Calculated properties

[LAK ΔSCF on r2SCAN geometries] low-density amorphous structure of InGaZnO4 at 4.75 grams per cubic centimetre, Zn atom (neighbours O at 2.01, 2.04, 2.10 and 2.10 Å; H at 1.84 and 2.00 Å; nearest metal In at 2.97 Å; 1.84 Å from the defect) at an O vacancy holding two H (charge 0; as two H on metals; the missing O was bonded to 2 In, 1 Ga and 1 Zn; nearest metals Zn at 2.0 Å, Ga at 2.4 Å, In at 2.5 Å, In at 2.5 Å and Ga at 3.3 Å) (remark: not checked against measurements; a learned potential made the glass): core-level Zn 2p binding-energy shift (relative to its element's mean in the defect-free film) = -0.13 eV
[HSE06 ΔSCF on r2SCAN geometries] amorphous In-Ga-Zn-O (In:Ga:Zn = 2:1:3), Zn atom (neighbours O at 1.90, 1.96, 1.99 and 2.02 Å; nearest metal Zn at 2.83 Å), quenched, defect-free, sample ID 2 (remark: not checked against measurements; a learned potential made the glass): core-level Zn 2p binding-energy shift (relative to its element's mean in the defect-free film) = 0.03 eV
[HSE06 ΔSCF on r2SCAN geometries] a-In-Zn-O (cation ratio In:Zn = 1:3), Zn atom (neighbours O at 1.91, 1.94, 2.01 and 2.06 Å; nearest metal Zn at 2.66 Å), quenched, defect-free, sample ID 3 (remark: not checked against measurements; a learned potential made the glass): core-level Zn 2p binding-energy shift (relative to its element's mean in the defect-free film) = -0.42 eV
[r2SCAN ΔSCF] amorphous In-Ga-Zn-O (In:Ga:Zn = 1:2:1), Zn atom (neighbours O at 1.88, 1.99, 2.05 and 2.10 Å; nearest metal Ga at 2.92 Å; 3.76 Å from the defect) at interstitial H (charge +1; as a hydroxyl; nearest metals Ga at 2.4 Å, Ga at 2.4 Å, Ga at 2.7 Å, Ga at 2.8 Å and Ga at 3.2 Å) (remark: not checked against measurements; a learned potential made the glass; includes a lasting rearrangement of the glass; without the cell's charged background, about 0.2 eV higher per unit of positive charge): core-level Zn 2p binding-energy shift (relative to its element's mean in the defect-free film) = 0.18 eV
[LAK ΔSCF on r2SCAN geometries] amorphous In-Ga-Zn oxide (In:Ga:Zn = 3:1:2), Zn atom (neighbours O at 1.92, 1.98 and 2.03 Å; H at 1.71 Å; nearest metal In at 2.88 Å; 1.71 Å from the defect) at an O vacancy holding one H (charge +1; as H on metal; the missing O was bonded to 2 In, 1 Ga and 1 Zn; nearest metals Zn at 2.0 Å, In at 2.1 Å, Ga at 2.3 Å, In at 2.5 Å and Zn at 3.2 Å) (remark: not checked against measurements; a learned potential made the glass; without the cell's charged background, about 0.2 eV higher per unit of positive charge): core-level Zn 2p binding-energy shift (relative to its element's mean in the defect-free film) = 0.58 eV